rev-vdW-DF2 run on reaction Ru(acac)2(CO)2* → Ru(acac)2(CO)* + CO* on Ru(0001) precovered with 4.4 C2H5 per nm², 1.59 nm² cell, acac: acetylacetonate (remark: this method missed its lab check on clean surfaces' barriers; the layer rearranges into a higher form than its reference, and a lower one may exist; the search may have missed a lower arrangement of the layer; any barrier to entering the layer is left out) finished: ETS relative to the gas-phase reactant = -1.03 eV
RPBE//rev-vdW-DF2 run on transfer of one oxygen atom from HCOOH* to the surface, leaving CHOH*, on Rh(111) initially covered with 1.9 Cp rings/nm², 1.57 nm² surface supercell (remark: any barrier to entering the layer is left out) finished: ETS relative to the gas-phase reactant = 1.27 eV
optB88-vdW//rev-vdW-DF2 run on reaction NiCp(NO)* → Ni(Cp)* + NO* on Al/Ni-terminated NiAl(110) precovered with 4.3 C2H5 per nm², 0.94 nm² surface supercell (remark: the same calculation in rev-vdW-DF2 missed its lab check on clean surfaces' barriers; the barrier may be too high, as the path starts above the reactants' lowest state; the layer rearranges into a higher form than its reference, and a lower one may exist) finished: ETS relative to the gas-phase reactant = -0.81 eV, ΔETS relative to the clean surface (gas-phase reference for both) = 0.81 eV
optB88-vdW//rev-vdW-DF2 run on HCOOH(ads) → COOH(ads) + H(ads) on Mo(321) at a C6H6 precoverage of 1.2 nm⁻², 1.67 nm² surface supercell (remark: the same calculation in rev-vdW-DF2 missed its lab check on clean surfaces' barriers; any barrier to entering the layer is left out) finished: ETS relative to the gas-phase reactant = -1.48 eV
RPBE//rev-vdW-DF2 run on the reaction Ir(hfac)(CO)2* → Ir(CO)2* + hfac* on Ir(211) precovered with 5.5 CH3 per nm², 1.82 nm² cell, hfac: hexafluoroacetylacetonate finished: ETS relative to the gas-phase reactant = 1.20 eV, ΔETS relative to the clean surface (gas-phase reference for both) = 2.76 eV
r2SCAN+rVV10//rev-vdW-DF2 run on Si2Cl6* → 2 SiCl3* on Si-terminated NbSi2(10-12) with 6.5 CH3/nm² preadsorbed, 1.53 nm² surface supercell (remark: the same calculation in rev-vdW-DF2 missed its lab check on clean surfaces' barriers; the surface itself rearranges; the layer rearranges into a higher form than its reference, and a lower one may exist; may include a further rebuilding of the surface; any barrier to entering the layer is left out; further bonds break past the saddle) finished: ETS relative to the gas-phase reactant = 1.65 eV
r2SCAN+rVV10//rev-vdW-DF2 run on the reaction Al(CH3)2Cl* → Al(CH3)Cl* + CH3* on Al-terminated RuAl(100) precovered with 2.5 Me-amd per nm², 1.61 nm² cell, Me-amd: N,N'-dimethylacetamidinate (remark: the same calculation in rev-vdW-DF2 missed its lab check on clean surfaces' barriers; the layer rearranges into a higher form than its reference, and a lower one may exist; any barrier to entering the layer is left out) finished: ETS relative to the gas-phase reactant = -0.61 eV
optB88-vdW//rev-vdW-DF2 run on Co(CH2CHCH2)(CO)3(ad) → Co(CH2CHCH)(CO)3(ad) + H(ad) on Co/Si-terminated CoSi(100) precovered with 6.4 × 10¹⁴ Cl atoms/cm², 1.56 nm² surface supercell (remark: the same calculation in rev-vdW-DF2 missed its lab check on clean surfaces' barriers; the barrier may be too high, as the path starts above the reactants' lowest state; the surface itself rearranges; the layer rearranges into a higher form than its reference, and a lower one may exist; any barrier to entering the layer is left out) finished: ETS relative to the gas-phase reactant = 0.05 eV